* C₁₃H₆Se₁₂ (P1̄, triclinic): rVV10 ρ 3.490 g/cc, mean nearest-neighbour (NN) spacing 1.497 Å, unit cell dimension a 6.604 Å, cell parameter along the b axis 9.259 Å, lattice parameter c 18.47 Å, average Se-site bond length (2 nearest neighbors) 1.942 Å
* InGa2B3As6 (P3m1): DFT-r2SCAN ρ 5.402 g/cc, mean nearest-neighbour (NN) spacing 2.233 Å, unit cell dimension a 3.716 Å, lattice parameter c 18.92 Å, average B-site bond length (4 nearest neighbors) 2.207 Å